DFT results

compound; space group; system; method; result
K2Tl2PbCl6; C2/m; -; DFT-HSE06; computed band gap 4.13 eV
BaAl2Se4; P4/nbm; -; r2SCAN+rVV10; bulk modulus 33 GPa
Ca3Zr2SnN6; C2/m; -; DFT-r2SCAN; computed least direct gap with spin-orbit coupling 1.87 eV
Mg2GaSn; P4/mmm; -; DFT-r2SCAN; states at Fermi level with spin-orbit coupling 0.35 per eV per atom
Hf4TiRu5; P4/mmm; 99Ru Mössbauer spectrum; DFT-r2SCAN; mean isomer shift against Ru metal -0.07 mm/s
CaMnO2; R-3m; -; r2SCAN+U shifted to the HSE06 gap; "refractive index at 589 nm (across c) 1.98; refractive index at 589 nm (along c) 1.97"
TcIBr3; Cc; -; r2SCAN+rVV10; distance to the next valence band of its spin 0.01 eV
TbFe6Ga6; Immm; -; DFT-r2SCAN; "elastic constant (C11) 242 GPa; elastic constant (C12) 59.5 GPa; elastic constant (C13) 84.1 GPa; elastic constant (C22) 259 GPa; elastic constant (C23) 45.7 GPa; elastic constant (C33) 248 GPa"
Ta4Pd3S16; C2/m; -; r2SCAN+rVV10; "electrons per atom (filled shells, Pd 4d) 8.6; band centre from the Fermi level (filled shells, Pd 4d) -4.43 eV; electrons per atom (filled shells, Ta 5d) 3.6; electrons per atom (filled shells, S 3p) 4.4; band centre from the Fermi level (filled shells, S 3p) -3.64 eV"
SrPdO2; Cmcm; -; DFT-HSE06; computed band gap 2.39 eV
RbCoRhS3; P21/m; -; DFT-r2SCAN; largest spin moment within a sphere 2.13 μB
CsBiSeS; R3m; -; r2SCAN+rVV10; mean electron mass 0.24 electron masses
Sr2MgIn4Ga3; P-4m2; -; DFT-r2SCAN; "plasma frequency 4.01 eV; rms Fermi velocity 8.27 ×10⁵ m/s; resistivity times mean free path 26.6 ×10⁻¹⁶ Ω m²; lowest plasma frequency 2.23 eV; highest plasma frequency 4.66 eV; resistivity times mean free path along best axis 20.4 ×10⁻¹⁶ Ω m²"
Na5Dy4Si4O16F; I-4; -; DFT-r2SCAN; "electron mass (in the ab plane) 0.50 m_e; electron mass (along c) 0.54 m_e"
CeTh3O8; Pm-3m; -; DFT-r2SCAN; energy of formation -4.07 eV per atom
AcRhRuO6; P312; -; DFT-r2SCAN; "quadrupole coupling size (Ru) 47.6 MHz; highest NQR line (Ru) 13.7 MHz; field gradient Vzz (O) -6.10 ×10²¹ V/m²; field gradient's asymmetry (O) 0.61; quadrupole coupling size (O) 3.77 MHz; highest NQR line (O) 1.07 MHz"
Rb2TaNbO6; Fm-3m; -; DFT-r2SCAN; energy of formation -2.75 eV per atom
HfCrSi; P-62m; -; DFT-r2SCAN; "quadrupole coupling size (Cr) 7.35 MHz; highest NQR line (Cr) 3.73 MHz"
Ta11Al4; P2/m; -; DFT-r2SCAN; "states at the Fermi level per eV per atom of its element (Ta 5d) 0.74; states at the Fermi level per eV per atom of its element (Al 3p) 0.12"
Rb3Li2PbCl9; P-3m1; -; r2SCAN+rVV10; "nearest neighbours (Li–Cl) 2.28 Å; nearest neighbours (Pb–Cl) 2.53 Å; nearest neighbours (Rb–Cl) 3.41 Å"
Cu4Au5Ge; P4/mmm; -; DFT-r2SCAN; energy of formation 0.02 eV per atom
Pd4GeSe8; R-3m; -; DFT-r2SCAN; states at the Fermi level 0.42 per eV per atom
KTl2CuCl5; Ibam; -; DFT-HSE06; "computed least direct gap 1.10 eV; computed band gap with spin-orbit coupling 1.07 eV"
TmCoC; P42/mmc; -; DFT-r2SCAN; "nearest neighbours (Co–C) 1.80 Å; nearest neighbours (Tm–C) 2.46 Å"
Ca2AlVO6; C2/m; -; DFT-r2SCAN; "electron density of states mass 3.5 m_e; effective density of conduction states at 300 K 1.6e+20 per cm³; distance to the next conduction band 0.04 eV; hole mass 1.6 m_e; hole density of states mass 4.1 m_e; effective density of valence states at 300 K 2.1e+20 per cm³"
Sc4SiPSe2; P2/m; -; DFT-r2SCAN; "colour CIELAB (L*) 68; colour CIELAB (a*) 2; colour CIELAB (b*) 6; colour CIELAB (C*) 6"
K2SrNpO4; P2/m; 237Np Mössbauer spectrum; DFT-r2SCAN; isomer shift against NpAl2 (Np) -6 mm/s
Rb2OsBr4F2; C2/m; -; r2SCAN+rVV10; net moment 0.00 μB per atom
TiFe4Pd; F-43m; -; r2SCAN + SOC; spin magnetisation 1.37 T
K2UI2Cl4; C2/m; -; r2SCAN+U; "nearest neighbours (U–Cl) 2.62 Å; nearest neighbours (U–I) 3.06 Å; nearest neighbours (K–Cl) 3.25 Å"
Zr2Fe5B4; Fmmm; -; DFT-r2SCAN; "plasma frequency 2.91 eV; rms Fermi velocity 2.89 ×10⁵ m/s; resistivity times mean free path 17.6 ×10⁻¹⁶ Ω m²; lowest plasma frequency 2.63 eV; highest plasma frequency 3.19 eV; resistivity times mean free path along best axis 15.3 ×10⁻¹⁶ Ω m²"
La3PuS4; C2/m; -; DFT-r2SCAN; "mean Bader basin volume (La) 22.5 Å³; mean Bader basin volume (Pu) 22.0 Å³; mean Bader basin volume (S) 27.3 Å³"